Calculated properties

In$_2$SnS (I$\bar{4}$2d), uniaxial strain ∥ [110]: +2.25%
functional: DFT-r2SCAN
mean transverse normal strain: -0.645 %

RbMgAsCl$_6$ (P312)
functional: sX-LDA
calculated electronic band gap: 4.15 eV